Calculated properties

With r2SCAN, we obtain for Ba₃Ag₂In₃ (C2/m) an imaginary dielectric function ε_2 (interband only) at 3 eV of 5.8 and an imaginary dielectric function ε_2 (interband only) at 5 eV of 3.7.
With r²SCAN+rVV10, we obtain for MgIn4GeSe8 (R3m) an imaginary dielectric function ε_2 (interband only) at 0.5 eV of 0.22, an imaginary dielectric function ε_2 (interband only) at 0.75 eV of 0.07, an imaginary dielectric function ε_2 (interband only) at 1 eV of 0.01, an imaginary dielectric function ε_2 (interband only) at 1.25 eV of 0.65, an imaginary dielectric function ε_2 (interband only) at 1.5 eV of 1.8 and an imaginary dielectric function ε_2 (interband only) at 2 eV of 3.2.
Calculations on LaMgNi₂Ge₂ (P3̄m1) with r2SCAN yield an imaginary dielectric function ε_2 (interband only) at 3 eV of 10 and an imaginary dielectric function ε_2 (interband only) at 5 eV of 9.5.
With r2SCAN, we obtain for SrCuSn₆ (P4/mmm) an imaginary dielectric function ε_2 (interband only) at 0.5 eV of 95, an imaginary dielectric function ε_2 (interband only) at 0.75 eV of 64, an imaginary dielectric function ε_2 (interband only) at 1 eV of 54, an imaginary dielectric function ε_2 (interband only) at 1.25 eV of 46, an imaginary dielectric function ε_2 (interband only) at 1.5 eV of 39 and an imaginary dielectric function ε_2 (interband only) at 2 eV of 25.
Calculations on TaMnRu₂ (Fm3̄m) with r2SCAN yield an imaginary dielectric function ε_2 (interband only) at 0.5 eV of 54, an imaginary dielectric function ε_2 (interband only) at 0.75 eV of 25, an imaginary dielectric function ε_2 (interband only) at 1 eV of 24, an imaginary dielectric function ε_2 (interband only) at 1.25 eV of 24, an imaginary dielectric function ε_2 (interband only) at 1.5 eV of 29 and an imaginary dielectric function ε_2 (interband only) at 2 eV of 26.
With r2SCAN, we obtain for Zr₅NbRu₄ (P4/mmm) an imaginary dielectric function ε_2 (interband only) at 0.5 eV of 58, an imaginary dielectric function ε_2 (interband only) at 0.75 eV of 51, an imaginary dielectric function ε_2 (interband only) at 1 eV of 36, an imaginary dielectric function ε_2 (interband only) at 1.25 eV of 32, an imaginary dielectric function ε_2 (interband only) at 1.5 eV of 26 and an imaginary dielectric function ε_2 (interband only) at 2 eV of 24.
Calculations on La2Ir4Ga3Sb (P-4m2) with r2SCAN yield an imaginary dielectric function ε_2 (interband only) at 0.5 eV of 41, an imaginary dielectric function ε_2 (interband only) at 0.75 eV of 31, an imaginary dielectric function ε_2 (interband only) at 1 eV of 45, an imaginary dielectric function ε_2 (interband only) at 1.25 eV of 32, an imaginary dielectric function ε_2 (interband only) at 1.5 eV of 28 and an imaginary dielectric function ε_2 (interband only) at 2 eV of 17.
Calculations on Eu₄Sb₂O (I4/mmm) with r²SCAN+rVV10 yield an imaginary dielectric function ε_2 (interband only) at 0.5 eV of 17, an imaginary dielectric function ε_2 (interband only) at 0.75 eV of 17, an imaginary dielectric function ε_2 (interband only) at 1 eV of 10, an imaginary dielectric function ε_2 (interband only) at 1.25 eV of 6.0, an imaginary dielectric function ε_2 (interband only) at 1.5 eV of 5.3 and an imaginary dielectric function ε_2 (interband only) at 2 eV of 4.8.